DFT results

According to r²SCAN, CuAsP (P21/c) has a C11 of 147 GPa, a C12 of 59.7 GPa, a C13 of 60.2 GPa, a C22 of 142 GPa, a C23 of 60.9 GPa and a C33 of 131 GPa.
At the r²SCAN level, Sn4In15Mg (P4/mmm, no. 123) shows an average Bader volume of Mg of 8.7 Å^3, an average Bader volume of In of 26.7 Å^3 and an average Bader volume of Sn of 28.9 Å^3.
According to r2SCAN+rVV10, C9H10ClCuNO3P (P-1, no. 2) has a volume of 10.7 Å³ per atom.
At the r²SCAN level, SnNi2Ba (R-3m, no. 166) shows an average imaginary part of the interband relative permittivity (800–2500 nm) of 11.